Relaxed structures from a DFT study of an NbOI2-type monolayer of TaOBrI (Br and I on alternate bridges, with the metals paired across Br)

They can include metastable forms, forms that only their symmetry keeps from distorting, and reference structures, such as a clean host or a free molecule. Many lattices were held, and may come from another functional.

A free-standing sheet (2 Br, 2 I, 2 O and 2 Ta atoms), relaxed in r2SCAN+rVV10:
8
Lattice="3.8535 0 0 0 7.2471 0 0 0 19" pbc="T T F"
Br 0.05 0 7.381
I 0.05 3.624 7.582
Ta 0.05 1.482 9.5
O 1.977 1.536 9.5
O 1.977 5.711 9.5
Ta 0.05 5.765 9.5
I 0.05 3.624 11.418
Br 0.05 0 11.619

A free-standing sheet (2 Br, 2 I, 2 O and 2 Ta atoms), relaxed in r2SCAN+rVV10 with the lattice free:
8
Lattice="3.8535 0.0001 0 -0.0005 7.2473 0 0 0 19" pbc="T T F"
Br 0.05 0 7.381
I 0.05 3.624 7.582
Ta 0.05 1.482 9.5
O 1.976 1.536 9.5
O 1.976 5.712 9.5
Ta 0.049 5.765 9.5
I 0.05 3.624 11.418
Br 0.05 0 11.619

A free-standing sheet (2 Br, 2 I, 2 O and 2 Ta atoms), relaxed in r2SCAN+rVV10 with the lattice free:
8
Lattice="3.8516 0 0 0 7.115 0 0 0 19" pbc="T T F"
I 0.05 0 7.185
Br 0.05 3.558 7.755
Ta 0.05 1.522 9.5
O 1.976 1.584 9.5
O 1.976 5.531 9.5
Ta 0.05 5.593 9.5
Br 0.05 3.558 11.245
I 0.05 0 11.815

A free-standing sheet (2 Br, 2 I, 2 O and 2 Ta atoms), relaxed in r2SCAN:
8
Lattice="3.8598 0 0 0 7.2842 0 0 0 19" pbc="T T F"
Br 0.05 0 7.383
I 0.05 3.642 7.585
Ta 0.05 1.488 9.5
O 1.98 1.541 9.5
O 1.98 5.743 9.5
Ta 0.05 5.796 9.5
I 0.05 3.642 11.415
Br 0.05 0 11.617

A free-standing sheet (2 Br, 2 I, 2 O and 2 Ta atoms), relaxed in r2SCAN with the lattice free:
8
Lattice="3.8598 0.0001 0 -0.0004 7.2845 0 0 0 19" pbc="T T F"
Br 0.05 0 7.383
I 0.05 3.642 7.586
Ta 0.05 1.488 9.5
O 1.98 1.541 9.5
O 1.98 5.744 9.5
Ta 0.05 5.797 9.5
I 0.05 3.642 11.414
Br 0.05 0 11.617

A free-standing sheet (2 Br, 2 I, 2 O and 2 Ta atoms), relaxed in r2SCAN with the lattice free:
8
Lattice="3.8582 0 0 0 7.1519 0 0 0 19" pbc="T T F"
I 0.05 0 7.187
Br 0.05 3.576 7.759
Ta 0.05 1.529 9.5
O 1.979 1.588 9.5
Ta 0.05 5.623 9.5
O 1.979 5.564 9.5
Br 0.05 3.576 11.241
I 0.05 0 11.813

A free-standing sheet (2 Br, 2 I, 2 O and 2 Ta atoms), relaxed in PBEsol:
8
Lattice="3.8541 0 0 0 7.2219 0 0 0 19" pbc="T T F"
Br 0.05 0 7.399
I 0.05 3.611 7.6
Ta 0.05 1.486 9.5
O 1.977 1.542 9.5
Ta 0.05 5.736 9.5
O 1.977 5.68 9.5
I 0.05 3.611 11.4
Br 0.05 0 11.601

A free-standing sheet (2 Br, 2 I, 2 O and 2 Ta atoms), relaxed in PBEsol with the lattice free:
8
Lattice="3.854 0.0001 0 -0.0005 7.2221 0 0 0 19" pbc="T T F"
Br 0.05 0 7.399
I 0.05 3.611 7.6
Ta 0.05 1.486 9.5
O 1.977 1.542 9.5
Ta 0.05 5.736 9.5
O 1.977 5.68 9.5
I 0.05 3.611 11.4
Br 0.05 0 11.601

A free-standing sheet (2 Br, 2 I, 2 O and 2 Ta atoms), relaxed in PBEsol with the lattice free:
8
Lattice="3.8527 0 0 0 7.087 0 0 0 19" pbc="T T F"
I 0.05 0 7.207
Br 0.05 3.543 7.763
Ta 0.05 1.526 9.5
O 1.976 1.584 9.5
O 1.976 5.503 9.5
Ta 0.05 5.561 9.5
Br 0.05 3.543 11.237
I 0.05 0 11.793

A free-standing sheet (2 Br, 2 I, 2 O and 2 Ta atoms), relaxed in LDA:
8
Lattice="3.8327 0 0 0 7.1586 0 0 0 19" pbc="T T F"
Br 0.05 0 7.412
I 0.05 3.579 7.607
Ta 0.049 1.476 9.5
O 1.966 1.533 9.5
O 1.966 5.626 9.5
Ta 0.05 5.683 9.5
I 0.05 3.579 11.393
Br 0.05 0 11.588

A free-standing sheet (2 Br, 2 I, 2 O and 2 Ta atoms), relaxed in LDA with the lattice free:
8
Lattice="3.8326 0.0002 0 -0.0005 7.1586 0 0 0 19" pbc="T T F"
Br 0.05 0 7.412
I 0.049 3.579 7.607
Ta 0.049 1.476 9.5
O 1.966 1.533 9.5
O 1.966 5.626 9.5
Ta 0.049 5.683 9.5
I 0.049 3.579 11.393
Br 0.05 0 11.588

A free-standing sheet (2 Br, 2 I, 2 O and 2 Ta atoms), relaxed in LDA with the lattice free:
8
Lattice="3.831 0 0 0 7.024 0 0 0 19" pbc="T T F"
I 0.05 0 7.219
Br 0.049 3.512 7.771
Ta 0.049 1.516 9.5
O 1.965 1.575 9.5
O 1.965 5.449 9.5
Ta 0.049 5.508 9.5
Br 0.049 3.512 11.229
I 0.05 0 11.781

A free-standing sheet (2 Br, 2 I, 2 O and 2 Ta atoms), loosely relaxed in r2SCAN+rVV10:
8
Lattice="3.8535 0 0 0 7.2471 0 0 0 19" pbc="T T F"
I 3.7 3.713 7.208
Br 3.702 0.09 7.781
O 1.773 2.105 9.504
Ta 3.697 2.163 9.503
O 1.773 5.32 9.503
Ta 3.698 5.262 9.503
Br 3.702 0.089 11.225
I 3.7 3.713 11.798
